Simulation summary

MACE-MPA-0 (machine-learned potential) gives Co6Ge3NbSi3 (No. 183) (+3% [0001]/[1-100] shear strain) an energy relative to the unstrained cell of 2.377 meV/atom and a shear stress of 2.061 GPa. EAM (force field) predicts that AgCuMg (No. 74) has a volume of 17.5 Å³/atom. DFT-PBE predicts that BaTiO3 (Amm2) has a mean electronic relative permittivity of 5.559 and a long-wavelength refractive index (mean over directions) of 2.358. As measured, it has a refractive index of 2.395 (orthorhombic, at 589 nm, least principal value). As measured, BaTiO3 (P4mm) has an electronic permittivity of 5.76 (square of refractive index). DFT-PBE predicts that Co2IrTa (No. 123) has a density of states within about 0.2 eV of the Fermi level of 0.769 states/eV per atom and a mean Fermi velocity of 3.201 10⁵ m/s. DFT (LDA) gives BiCa2NbO6 (No. 25) (remark: doubtful) a mean electron mass of 2.32 m_e. AM05 gives Ba2ZrTiO6 (Fm-3m) (started as R3m) (remark: doubtful: it includes the strain energy of another functional's geometry) an energy relative to the Fm-3m structure of 0.01 meV/atom. DFT-PBEsol gives Ge2N4TlY (No. 82) a mean electron mass of 0.54 m_e. DFT (LDA) gives Ge2SbScTe5 (No. 156) (remark: doubtful: the gap is so narrow that the bands may be inverted) a mean electron mass of 0.18 m_e. PBE+D3(BJ) gives ordered GaSe0.625S0.375 (No. 156) a volume of 23.4 Å³/atom. DFT (r2SCAN) predicts that A15 triniobium germanide (No. 223) (-1% equibiaxial strain in (110)) has a computed band gap of 0.00 eV. In the lab, unstrained Nb3Ge (A15, Pm-3n) shows a band gap of 0 eV (a metal, no gap). PET-OMat-S+D3(BJ) (machine-learned potential) gives ordered Zr0.5Ti0.5O2 (No. 8) (+2% equibiaxial strain in (001)) (remark: doubtful) a volume of 13.8 Å³/atom. DFT-PBEsol predicts that CGeHfSn (No. 160) has a density of 8.095 g/cm³, a mean distance to the nearest neighbour of 2.352 Å, a lattice constant a of 3.427 Å, a lattice constant c of 46.20 Å and a mean distance from the Hf site to its first shell of neighbours of 2.131 Å. DFT-PBEsol predicts that an atomically thin sheet of GeO3Ti has a lattice constant a of 4.980 Å, a mean distance to the nearest neighbour of 1.916 Å and a height between the outermost atoms of 4.054 Å. SCAN gives MoN4Ti2Zr (No. 160) (P = 3 GPa) a density of states within about 0.2 eV of the Fermi level of 0.438 states/eV per atom. PET-OMat-S (machine-learned potential) gives indium(III) antimonide (InSb) (-1% strain applied along the [001] axis) an energy relative to the unstrained cell of 0.246 meV/atom and a uniaxial stress, positive in tension of -0.243 GPa. PBE+SOC gives an atomically thin sheet of S5TeZr3 an electron affinity of 5.02 eV. DFT-PBE predicts that PbSSeSn (No. 25) has a lattice constant a of 4.262 Å, a lattice constant b of 6.052 Å, a lattice constant c of 4.289 Å, a density of 6.558 g/cm³ and a mean distance to the nearest neighbour of 2.928 Å. DFT (r2SCAN) predicts that Ca3SeSi (No. 156) has a volume of 28.7 Å³/atom. DFT (r2SCAN) gives C5Hf2Mo2Nb2 (No. 8) (+0.8% equibiaxial strain in (001)) a volume of 12.4 Å³/atom. PBE+U gives Tl4MnF7 (I-4m2) a net moment of 0.00 μB/atom. PBE+D4 gives CdMgO4Zn2 (No. 8) (-2% equibiaxial strain in (001)) a mean electron mass of 0.16 m_e. DFT (r2SCAN) predicts that Hf2YZr (No. 25) (ε = +3.6% along [001], all other strain components zero) (remark: without LO-TO splitting) has a top optical phonon of 160 cm-1. DFT-PBEsol gives C6NbSi5 (No. 156) (remark: doubtful: it includes the strain energy of another functional's geometry) an energy of formation of -0.10 eV/atom. PBEsol0 gives Cd2HgS2Se (No. 156) a computed smallest direct gap of 1.510 eV.